Simulation summary

Within GGA-PBEsol, a (11-20)-oriented surface of NiPtCo<sub>4</sub> (P6/mmm) (4.0 Å thick film) is found to have a work function of 4.99 eV.
AlGa2S3 (Cm) was studied in rev-vdW-DF2, where its formation enthalpy equals -0.81 eV atom⁻¹.
A neutral O monovacancy in PtMgBa<sub>2</sub>O<sub>6</sub> (Fm-3m) (periodic cell with 30 atoms) was studied in GGA-PBEsol, where its density of states within about 0.4 eV of the Fermi energy equals 0.621 states/eV per atom.
A (11-20)-oriented surface of Ir<sub>2</sub>Mg<sub>4</sub>GeSi (P-6m2) (8.4 Å thick film) was studied in r²SCAN+SOC, where its work function equals 4.16 eV.
Within r²SCAN+SOC, Zn<sub>4</sub>HgS<sub>3</sub>Se<sub>2</sub> (Imm2) (remark: doubtful: it includes the strain energy of another functional's geometry) is found to have a formation enthalpy of -0.77 eV atom⁻¹.
A (010)-oriented surface of ZnBaP (C2/m) (12.5 Å thick film) was studied in HSEsol+SOC, where its computed VBM–CBM gap equals 0.35 eV.
SnAu<sub>2</sub>In<sub>2</sub> (P-3m1) was studied in GGA-PBEsol (remark: without LO-TO splitting), where its highest Γ-point phonon frequency equals 134 cm⁻¹.
Within BEEF-vdW, GaAlS<sub>2</sub>Te (Cm) is found to have an atomic volume of 25.9 Å³/atom.
A Pd atom occupying a Ni lattice site (site 1 of 2) in Ni<sub>6</sub>TaHf (P-6m2) (1 out of 18) was studied in GGA-PBEsol, where its density of states within about 0.4 eV of the Fermi energy equals 0.457 states/eV per atom.
Within HSE06, Mn substituting for Co in Y2CoNiB2N2 (P-4m2) (1 in 4) is found to have a density of states within about 0.4 eV of the Fermi energy of 0.176 states/eV per atom.
Within HISS, a (11-20)-oriented surface of YLi<sub>2</sub>RbCl<sub>6</sub> (R-3) (13.0 Å thick film) is found to have a conduction band minimum below the vacuum level of 2.01 eV.
Within PET-OMat-S (machine-learned potential), a (11-20)-oriented surface of hematite (iron sesquioxide) (4.7 Å thick film) is found to have a surface energy σ of 1.17 J m-2. When Fe2O3 (haematite, R-3c) is measured, the mean surface energy is 1.357 J/m² (surface free energy in vacuo).
Within GGA-PBEsol, Ga3Al3N4P2 (P3m1) is found to have a density of states within about 0.4 eV of the Fermi energy of 0.073 states/eV per atom.
A (010)-oriented film of NiY<sub>2</sub>Ge (slab thickness of about 8 Å, indexed in the ordered cell, Ni atoms nearest the surface replaced with Pt) was studied in r²SCAN (remark: doubtful), where its work function equals 3.44 eV.
A (100)-oriented surface of vanadium(III) oxyfluoride (VOF) (P4<sub>1</sub>2<sub>1</sub>2) (9.2 Å thick film) was studied in HISS, where its conduction band minimum below the vacuum level equals 4.07 eV.
TeSe<sub>2</sub> (C2) was studied in r²SCANh, where its computed width of the largest electronic gap close to E<sub>F</sub> equals 1.228 eV and its computed occupied-unoccupied gap equals 1.228 eV.
A neutral Ge monovacancy (site 6 of 6) in SnSi<sub>6</sub>CGe<sub>6</sub> (P1) (periodic cell with 28 atoms) was studied in r²SCAN+SOC, where its density of states within about 0.4 eV of the Fermi energy equals 0.180 states/eV per atom.
SnPtS4 (P3m1) was studied in rev-vdW-DF2, where its lattice parameter along the a axis equals 3.621 Å and its c-axis lattice parameter equals 11.14 Å.
Within r²SCAN, the (100) surface of YNi2Zn4 (I4/mmm) (9.5 Å film) is found to have a work function of 4.07 eV.
Within MACE-MPA-0 (machine-learned potential), neutral antisite In on the Cu sublattice (site 2 of 2) in InCu<sub>4</sub>Mn (P6<sub>3</sub>mc) (36-atom host supercell, chemical potentials taken from the elemental phases) is found to have a defect formation energy of 0.87 eV.
A (110) film of MoCr (about 10 Å thick, with Ti for the outermost Cr) was studied in GGA-PBEsol, where its computed VBM–CBM gap equals 0.00 eV.
Within GGA-PBEsol, Y4SiSbTe2 (P2/m) is found to have a density of states within about 0.4 eV of the Fermi energy of 0.289 states/eV per atom.
Within GGA-PBEsol, a substitutional Pt impurity (7-fold site) in alpha-elemental boron (R-3m) (1 out of 48) is found to have a computed width of the largest electronic gap close to E<sub>F</sub> of 0.600 eV and a computed occupied-unoccupied gap of 0.000 eV. In experiments on undoped B (phase not stated), the band gap is 1.55 eV (298 K).
Within BEEF-vdW, a (11-20)-oriented surface of HfLa<sub>2</sub>MgO<sub>6</sub> (R-3) (5.7 Å thick film) is found to have a computed VBM–CBM gap of 3.26 eV.
Within HSE12, a neutral Sn-on-S antisite (next to 3 Sn) in a sheet of Sn2PtS6 (27-atom cell) is found to have a computed width of the largest electronic gap close to E<sub>F</sub> of 1.134 eV and a computed occupied-unoccupied gap of 1.134 eV.
The (100) surface of MgCd2SSe2 (Cmc21) (12.6 Å film) was studied in GGA-PBEsol, where its conduction band minimum below the vacuum level equals 4.28 eV.
A two-dimensional crystal of CuC<sub>4</sub>N<sub>2</sub>H<sub>4</sub>Cl<sub>2</sub> (C2/m) (2L) was studied in rVV10, where its conduction band minimum below the vacuum level equals 5.18 eV.
A Ni atom occupying a Cu lattice site in CuZrGe (P4/nmm) (1 out of 8) was studied in r²SCAN, where its lattice parameter along the a axis equals 3.824 Å, its c-axis lattice parameter equals 6.651 Å, its average distance from the dopant site to its 12 nearest neighbors equals 2.701 Å and its per-atom volume change ΔV/V<sub>0</sub> equals -0.391 %.
Cl substituting for C in tetragonal YC2 (I4/mmm) (1 in 16) was studied in r²SCAN, where its density of states within about 0.4 eV of the Fermi energy equals 0.240 states/eV per atom.
A (11-20)-oriented surface of ZnNiY<sub>2</sub>O<sub>6</sub> (R-3) (5.4 Å thick film) was studied in r²SCAN, where its surface energy σ equals 1.26 J m-2.
An O atom occupying a F lattice site (next to 8 F, 1 La, 1 Na and 2 Sr) in LaSrNaF<sub>6</sub> (P3) (8.33% O doping) was studied in DD-r²SCANH, where its computed occupied-unoccupied gap equals 7.516 eV, its net magnetic moment of the simulation cell (spin only) equals 1 μB and its largest on-site spin moment equals 0.928 μB.
Within rVV10, an Ir atom occupying a Sn lattice site in 2H-tin(IV) sulfide (P-3m1) (1 out of 9) is found to have a computed width of the largest electronic gap close to E<sub>F</sub> of 0.900 eV and a computed occupied-unoccupied gap of 0.000 eV. In experiments on undoped SnS2 (P-3m1), the band gap is 2.17 eV.